Computed values

- a-SiCN:H with 21 at.% H (modeled as Si46N32C26H28), one N2 molecule, one amorphous cell, at the diffusion path's bottleneck, nearest atom 1.21 Å from its center in the gas-free matrix, minimum penetrant–matrix distance N–H 1.93 Å: PBE0-D3(BJ) on r²SCAN+rVV10 geometries (remark: not checked against measurements; the glass is a bond-switching model; for the intact gas, which may also react with the glass; the gas only turns or shifts at the saddle; the gas is partly an ion, which semilocal DFT favours) barrier to permeation (highest point of the easiest path through the glass, relative to the free gas) 4.39 eV, barrier to diffusion (highest point of the easiest path through the glass, relative to the lowest site) 4.61 eV
- zinc-blende Si0.5Ge0.5, Mn-for-Si substitution, ordered compound, not a random alloy, M_tot(q = +1) = 2 μB, M_tot(q = 0) = 3 μB: r2SCAN meta-GGA (remark: may be a broken-symmetry spin state; one charge would lose its carrier to a band; such barriers missed their lab check, and real ones can be far lower) classical capture barrier from the configuration-coordinate curves (hole capture at charge 0) 0.05 eV, Marcus capture barrier (hole capture at charge 0) 0.05 eV
- dried amorphous SiO2, with strained, exposed Si and 1.4 free OH per nm², reaction C4H9S* → C4H8 + SH* at a full inhibitor layer of butanethiol (bound by BuSH → C4H9S* + H*; 0.7 per nm²), 1.45 nm² cell: r²SCAN+rVV10 (remark: one patch of a glass that a learned potential made; the slab has a lower form) H-S distance at the transition state (a bond that the reaction forms) 2.43 Å, S-C distance at the transition state (a bond that the reaction breaks) 2.79 Å, C-H distance at the transition state (a bond that the reaction breaks) 1.25 Å, lower bound on the transition state's imaginary frequency 873 cm-1, zero-point correction to the activation barrier -0.17 eV
- Si(001)-(2×1) surface terminated with hydrogen except at the reaction site, band of the antisymmetric deformation of SiH3 bonded to Si (2 modes per cell) at the reacting site after the step Si2H6(g) → Si2H5* + H* (at the two atoms of one dimer (bare Si and bare Si)), supercell cross-section 2.4 nm²: rev-vdW-DF2 (remark: not checked against measurements; the product may have lower forms) infrared intensity (per cell, field normal to the surface) 36 km/mol
- SiMe3(OEt) adsorbed on Ru(0001), with a full layer of H in fcc hollows, molecular adsorbate, areal density 0.99 nm⁻²: r²SCAN+rVV10 shortest nonbonded distance from adsorbate H to surface Ru 2.94 Å
- amorphous In-Ga-Zn oxide (In:Ga:Zn = 1:3:6), Zn atom (bonded to 4 O at 1.93 to 2.02 Å), defect-free, quenched sample 4: r²SCAN with semicore states (remark: such values missed their lab check; a learned potential made the glass) quadrupole coupling C_Q of ⁶⁷Zn 19.9 MHz
- monoclinic ZrO2 (P21/c), complex formed by a C-for-O substitution and a Si-for-Zr substitution, charge +4, at a 3-fold site of O, C1 symmetry, atom: the defect's C, with 2 O and 1 Si as neighbours: r2SCAN meta-GGA on-site force constant (stiffest axis, with all other atoms held) 69.5 eV/Å², on-site force constant (middle axis, with all other atoms held) 58.3 eV/Å², on-site force constant (softest axis, with all other atoms held) 16.4 eV/Å²
- Hf-doped wurtzite AlN with Hf on 6.25% of cation sites and charge-compensating vacancies on 2.08% of cation sites, zero pressure, one Al44Hf3N48 SQS: DFT-LDA longitudinal sound speed along c at open circuit 9.38 km/s
- amorphous-phase InGaZnO4, O atom (of a hydroxyl; neighbours Ga at 1.89 Å (which has 5 O), In at 2.09 Å (5 O); H at 1.013 Å; 1.01 Å from the defect) at an O vacancy holding two H (charge +2; as one H on metal and a hydroxyl; the missing O was bonded to 2 In and 1 Zn; nearest metals In at 2.0 Å, In at 2.3 Å, Zn at 2.7 Å, Ga at 3.4 Å and Ga at 3.6 Å): LAK ΔSCF on r²SCAN geometries (remark: a learned potential made the glass; the structure isn't a minimum in HSE06; without the cell's charged background, about 0.2 eV higher per unit of positive charge) core-level O 1s binding-energy shift (relative to its element's mean in the defect-free film) 1.18 eV
- a free-standing (011) film of 8 cation layers cut from monoclinic (P21/c) Hf0.5Zr0.5O2, Hf and Zr in alternate planes, with 1 × (O replaced by NH) on each face per 38 Å² cell: one-shot HSE06 on r²SCAN+rVV10 orbitals and geometries (remark: not checked against measurements; sensitive to the arrangement of H; the k-mesh can miss a band edge) ionisation energy (face with the higher vacuum level) 6.78 eV, ionisation energy (face with the lower vacuum level) 6.74 eV, electron affinity (face with the higher vacuum level) 1.61 eV, electron affinity (face with the lower vacuum level) 1.57 eV, calculated band gap (counting any surface states) 5.18 eV
- Al2Lu (Fd-3m), interstitial C: RPBE (remark: not checked against measurements) formation energy relative to that of C's most stable site (extreme Al-rich limit, where a native defect costs no energy) 0.00 eV, formation energy relative to that of C's most stable site (extreme Lu-rich limit, where a native defect costs no energy) 0.00 eV, formation energy relative to that of C's most stable site (chemical potentials midway between their two extremes) 0.00 eV
- amorphous HfO2 with 6.7 OH per nm², reaction SiMe2(NMe2)2 → SiMe2(NMe2)* + NMe2* (SiMe2(NMe2)2 = bis(dimethylamino)dimethylsilane), 1.19 nm² cell: r²SCAN+rVV10 (remark: this method missed its lab check on barriers; one patch of a glass that a learned potential made) activation barrier (from the adsorbed state) 1.36 eV, transition-state energy (relative to the separated reactants) 0.13 eV
- near-interface C dangling bond with three Si back-bonds at SiO2 on both polar faces of 4H-SiC, in model 4, 0.8 Å into the 4H-SiC from interface 2, the C face, (000-1), of 4H-SiC against SiO2, total charge 0, reaction: C• + H2 → C-H + H: r²SCAN + harmonic transition-state theory (remark: one path at one site in one model; the products have a lower arrangement; only H's modes are counted; no tunnelling; the same calculation in HSE06 missed its lab check) kinetic isotope effect on the reverse rate, hydrogen over deuterium (at 125 °C) 2.2, kinetic isotope effect on the reverse rate, hydrogen over deuterium (at 400 °C) 1.8
- MoCl4* + SiH3* → MoCl3* + SiH3Cl* step on the (110) surface of Mo3Si with Si termination: r²SCAN+rVV10//rev-vdW-DF2 (remark: the same calculation in rev-vdW-DF2 missed its lab check) activation barrier from the separately adsorbed reactants 0.76 eV
- gas-phase reaction AlCl2(NMe2) → AlHCl2 + MeN=CH2: PBE0-D3(BJ) (remark: not checked against measurements) reaction enthalpy at 298 K 193.1 kJ/mol, reaction entropy at 298 K and 1 bar 170 J/(mol K)
- bare Pt(111) surface, reaction Mo(NtBu)2(NMe2)2 → Mo(NtBu)2(NMe2)* + NMe2* (Mo(NtBu)2(NMe2)2 = bis(tert-butylimido)bis(dimethylamido)molybdenum), simulation cell cross-section 1.07 nm²: r²SCAN+rVV10 (remark: not checked against measurements; its electronic state is in doubt) reaction energy (from the separated reactants to the adsorbed products, with the surface annealed) -4.05 eV
- MnP-type RhSi(011) (axes b < a < c), Si-terminated, with an atomic H adlayer, cell cross-section 1.58 nm^2: RPBE//rev-vdW-DF2 (remark: not checked against measurements; at best metastable in rev-vdW-DF2) mean formation energy per adsorbate (20.2 per nm², against H2(g)) 0.03 eV
- polar orthorhombic (Pca21) ZrO2 with Ba on 3.12% of the cation sites and compensating vacancies on 1.56% of the O sites, (001) film, equibiaxial strain +1%, one SQS realization (Zr31BaO63), lowest unconstrained path found for polarization switching in 32 f.u.: r²SCAN+rVV10 volume per cation site (at the transition state) 34.98 Å³, calculated band gap (at the transition state) 4.04 eV
- amorphous In-Ga-Zn-O (In:Ga:Zn = 2:1:1), O atom (bonded to 2 In and 2 Zn; 3.09 Å from the defect) at an O vacancy holding one H (charge -1; as H on metal; the missing O was bonded to 2 In and 2 Zn; nearest metals Zn at 1.5 Å, In at 2.1 Å, In at 2.2 Å, Zn at 2.4 Å and In at 3.4 Å): r2SCAN meta-GGA (remark: such values missed their lab check; a learned potential made the glass; it may ionize in a larger cell; metals trap two of the electrons, and in HSE06 such forms are almost never as stable as charge +1) quadrupole coupling C_Q of ¹⁷O -2.18 MHz, field-gradient asymmetry η 0.77
- bond scission of adsorbed SiCl4 that gives SiCl3* and Cl* on copper (111): r²SCAN+rVV10//rev-vdW-DF2 (remark: not checked against measurements) reaction energy (each species adsorbed separately) -1.01 eV
- Nb (Im-3m), exchange of a solute Sn atom with a neighboring Nb vacancy, jump vector (0.5, 0.5, 0.5) in fractional coordinates, jump length 2.86 Å: LAK + a wind-force scattering model (remark: the same calculation in r2SCAN missed its lab check; its sign is often wrong in transition metals) electron-wind coefficient K, the wind's effective charge times the resistivity (negative if pushed along the electron flow) (current along the jump) 88 μΩ cm
- an O vacancy in amorphous Ga-Zn oxide (Ga:Zn = 1:1), mean over 4 sites with 1 Ga + 2 Zn around the O site: HSE06 hybrid DFT (remark: a learned potential made the glass; probably too shallow; leaves out levels buried in the valence band) filled Kohn-Sham defect level relative to the conduction band minimum (charge 0) -2.22 eV
- wurtzite AlN (P63mc), Ir-for-Al substitution: r²SCAN with HSE06 band edges (remark: such peaks were too low in GaN) emission peak if radiative (electron capture at charge +1) 2.54 eV
- aqueous [Cd(HO2)3(H2O)2]⁻, distorted trigonal bipyramidal, singlet, ligand bound by 3 O, protonated at O ×3; ligand, in any protonation state: peroxide: ωB97M-V/SMD//B3LYP-D4 with no outer waters intrinsic atomic orbital charge on Cd 1.54 e, mean intrinsic atomic orbital charge per HO2 ligand -0.82 e, mean intrinsic atomic orbital charge per water ligand -0.05 e, intrinsic atomic orbital charge on the most positive H 0.419 e